Compound; Case; Functional; Remark; Stable charge across the gap of Si [e]
a regular Si atom (as a self-trapping site) near the interface of SiO2 on Si(001) (model 3); 3.4 Å into the amorphous SiO2 from interface 2, at a site bonded to 4 O; r2SCAN meta-GGA; "one site in one model; shallow levels aren't counted"; 0.00
a Si dangling bond (backed by two Si and one O) with added CH3 near the interface of HfO2/SiO2 on Si(001); 0.5 Å into the Si from interface 4, the lower (001) face of Si against SiO2; r2SCAN meta-GGA; "one site in one model; shallow levels aren't counted; a lower structure may be missing; its depth differs with its charge"; 0.00
interstitial oxygen near the Al2O3/Si(001) heterointerface; 7.7 Å into the Si from interface 2, the lower (001) face of Si against Al2O3, bonded to 2 Si at charge 0; TASK; "one site in one model; shallow levels aren't counted"; 0.00
interstitial Si near the interface of Si4O5N2 on Si(001); 0.3 Å inward from interface 1 in amorphous Si4O5N2, bonded to 1 N + 3 Si at q = +2 and to 1 O + 2 Si at q = -2; r2SCAN meta-GGA; "one site in one model; shallow levels aren't counted"; 0.00
an O vacancy with added H near the interface of Hf0.5Zr0.5O2/SiO2 on Si(001); 0.1 Å into the amorphous SiO2 from interface 2, the first interface of SiO2 with Hf0.5Zr0.5O2; r2SCAN meta-GGA; "one site in one model; shallow levels aren't counted"; 1
interstitial oxygen near the Si2N2O/Si(001) heterointerface; 1.8 Å into the Si from interface 2, bonded to 2 Si at charge 0, bonded to 2 Si at charge -2; r2SCAN meta-GGA; "one site in one model; shallow levels aren't counted"; 0.00